Ca2CdSb2 (110) surface (Pnma, no. 62), 7.7 Å thick layer by HSE06 => average nearest-neighbor distance 2.932 angstrom, extent of the slab's atomic coordinates along the surface normal 7.656 angstrom, minimum interatomic distance 2.726 angstrom
AuCu3Al2 (001) surface (I41/amd, no. 141), 5.7 Å thick layer by r2SCAN => average nearest-neighbor distance 2.643 angstrom, extent of the slab's atomic coordinates along the surface normal 3.876 angstrom, minimum interatomic distance 2.643 angstrom
HfSTe (Pm), sheet, 2 layers by r²SCAN+D3(BJ) => average nearest-neighbor distance 2.646 angstrom, thickness d from the bottommost to the topmost atom 10.22 angstrom, mean layer spacing 6.520 angstrom
HgTl4S2 (100) surface (P-1, no. 2), 3.9 Å thick layer by r2SCAN => average nearest-neighbor distance 2.850 angstrom, extent of the slab's atomic coordinates along the surface normal 3.000 angstrom, minimum interatomic distance 2.749 angstrom
SrCaAu2Sn2 (P-3m1), (11-20) surface, 4.8 Å film by PBEsol => average nearest-neighbor distance 2.863 angstrom, extent of the slab's atomic coordinates along the surface normal 3.115 angstrom, minimum interatomic distance 2.757 angstrom
SrAu4ZnIn (100) surface (I-4m2, no. 119), 10.6 Å thick layer by r2SCAN => average nearest-neighbor distance 2.789 angstrom, extent of the slab's atomic coordinates along the surface normal 9.820 angstrom, minimum interatomic distance 2.721 angstrom
Sn2Si5C (Cm), (010) surface, 9.6 Å film by r2SCAN => average nearest-neighbor distance 2.165 angstrom, extent of the slab's atomic coordinates along the surface normal 8.954 angstrom, minimum interatomic distance 1.768 angstrom
YScGe2 (110) surface (Pmc21, no. 26), 9.4 Å thick layer by r2SCAN => average nearest-neighbor distance 2.683 angstrom, extent of the slab's atomic coordinates along the surface normal 8.352 angstrom, minimum interatomic distance 2.488 angstrom
BaVS3, (110) film, about 11 Å thick, with O for the outermost S by PBEsol => average nearest-neighbor distance 2.300 angstrom, thickness d from the bottommost to the topmost atom 8.699 angstrom, substituent–host NN distance in the slab 1.722 angstrom
CrIr (11-20) surface (P-6m2, no. 187), 6.6 Å thick layer by r2SCAN (remark: doubtful: the cells may be in different spin or electronic states, so their differences needn't come from the stated change) => average nearest-neighbor distance 2.420 angstrom, extent of the slab's atomic coordinates along the surface normal 5.206 angstrom, minimum interatomic distance 2.304 angstrom
HfGeO4 (010) surface (Cmmm, no. 65), 6.6 Å thick layer by r2SCAN => average nearest-neighbor distance 1.898 angstrom, extent of the slab's atomic coordinates along the surface normal 6.068 angstrom, minimum interatomic distance 1.823 angstrom
Mg2Nb2O7 (C2/m), (010) surface, 8.7 Å film by HSE06 => average nearest-neighbor distance 1.871 angstrom, extent of the slab's atomic coordinates along the surface normal 7.570 angstrom, minimum interatomic distance 1.806 angstrom
Ta3Mo (100) surface (Pmma, no. 51), 9.2 Å thick layer by r2SCAN => average nearest-neighbor distance 2.743 angstrom, extent of the slab's atomic coordinates along the surface normal 6.908 angstrom, minimum interatomic distance 2.709 angstrom
Ir2In5, (001)-oriented film, thickness of about 11 Å, with substitution of the outermost In by Ga by PBEsol => average nearest-neighbor distance 2.633 angstrom, thickness d from the bottommost to the topmost atom 10.47 angstrom, substituent–host NN distance in the slab 2.613 angstrom
ScZrGa4 (Imm2), (010) surface, 6.6 Å film by r2SCAN => average nearest-neighbor distance 2.579 angstrom, extent of the slab's atomic coordinates along the surface normal 5.910 angstrom, minimum interatomic distance 2.468 angstrom
ordered SnSi1.5Ge0.5C2 (010) surface (Imm2, no. 44), 6.9 Å thick layer by r2SCAN => average nearest-neighbor distance 1.985 angstrom, extent of the slab's atomic coordinates along the surface normal 7.321 angstrom, minimum interatomic distance 1.804 angstrom